First-principles data

- K₄CdCl₆(01-12) slab (space group #167), a half-occupied layer of K termination above Cl, from the bulk band edges: r2SCAN+rVV10 ionization energy 5.6 eV
- rock-salt ScN(100) slab, ScN termination above ScN, from the bulk band edges: hybrid DFT (HSE06) ionization energy 4.1 eV